First-principles data

At the r²SCAN with hybrid band edges level, a 4H-SiC channel with an a-P$_{2}$Zr$_{2}$O$_{9}$ dielectric (remark: a learned potential made the glass; this method failed a lab check: barrier for electrons) shows an electron barrier of 1.89 eV.

At the r²SCAN+rVV10 level, a film of sodium chloride (100) [Fm$\bar{3}$m] on strontium disulfide (001) [I4/mcm] shows a work of separation of 0.270 J/m², a shortest distance across of 2.89 Å and an interface dipole of -0.265 eV.

According to r²SCAN+rVV10, a film of dysprosium oxide (110) [Ia$\bar{3}$] on ruthenium diantimonide (110) [Pnnm] has a work of separation of 0.883 J/m², a shortest distance across of 2.07 Å and an interface dipole of -1.74 eV.

According to r²SCAN+rVV10 with HSE06 band edges, a hafnium diselenide (0001) [P$\bar{3}$m1]/aluminum titanate (011) [Cmcm] heterostructure has a valence offset (film less substrate) of 1.35 eV and a conduction offset (film less substrate) of -2.37 eV.

According to r²SCAN+rVV10 with HSE06 band edges, an iridium (111)/niobium pentoxide (100) (B-type pentoxide type) stack has an electron barrier of 0.762 eV.

At the r²SCAN+rVV10 with HSE06 band edges level, molybdenum (110) [Im$\bar{3}$m] on strontium stannate (001) [Pnma] (remark: this method failed a lab check: a barrier's change between two metals on one substrate) shows an electron barrier of -0.284 eV and a hole barrier of 3.86 eV.

According to r²SCAN+rVV10 with HSE06 band edges, lutetium (0001) [P6$_{3}$/mmc] on alumina (0001) [R$\bar{3}$c] (remark: this method failed a lab check: a barrier's change between two metals on one substrate) has an electron barrier of 2.94 eV and a hole barrier of 5.25 eV.

According to DFT (r2SCAN), A15 Cr$_{3}$Si has a density of 6.67 g/cm³, an energy above competing phases of -17 meV/atom, a cohesive energy of 3.94 eV/atom and a states at Fermi level of 0.58 per eV per atom. Measurements on it find a density of 6.52 g/cm³ (A15, pycnometric).

According to r²SCAN+rVV10 with HSE06 band edges, an aluminum nitride (10$\bar{1}$0) [P6$_{3}$mc]/manganese phosphorus trisulfide (001) [C2/m] heterostructure has a valence offset (film less substrate) of -0.0416 eV and a conduction offset (film less substrate) of 2.62 eV.

According to r²SCAN+rVV10 with HSE06 band edges, P-6m2 NbN(10-10) on Pnma SrHfO3(010) (remark: this method failed a lab check: a barrier's change between two metals on one substrate) has an electron barrier of 3.17 eV and a hole barrier of 2.58 eV.

According to r²SCAN+rVV10, a film of Pt$_{3}$Te$_{4}$ (0001) [R$\bar{3}$m] on CaO$_{2}$H$_{2}$ (0001) [P$\bar{3}$m1] has a shortest distance across of 2.52 Å and an interface dipole of 0.331 eV.

At the r²SCAN+rVV10 level, a film of bismuth vanadate (010) [C2/c] on HZO (001) [P2$_{1}$] [ferroelectric hafnia (100)] shows a work of separation of 2.33 J/m², a shortest distance across of 2.23 Å and an interface dipole of -0.152 eV.

According to DFT (r2SCAN), the a-Al$_{2}$O$_{3}$/MgRu interface (remark: a learned potential made the glass; this method failed a lab check: effective work function on HfO₂) has an effective work function of 3.40 eV.

At the r²SCAN+rVV10 level, a film of strontium metaantimonate (10$\bar{1}$1) [P$\bar{3}$1m] on bismuth oxyselenide (112) [I4/mmm] shows a work of separation of 0.807 J/m², a shortest distance across of 2.02 Å and an interface dipole of 0.990 eV.

According to r²SCAN+rVV10, a film of FeCo (110) [Pm$\bar{3}$m] on lithium sulfide (111) [Fm$\bar{3}$m], lattice match 2 has a shortest distance across of 2.35 Å and an interface dipole of 1.83 eV.

According to r²SCAN+rVV10, a film of HgIn (01$\bar{1}$2) [R$\bar{3}$m] on aluminum nitride (11$\bar{2}$0) [P6$_{3}$mc] has a shortest distance across of 2.27 Å and an interface dipole of 0.130 eV.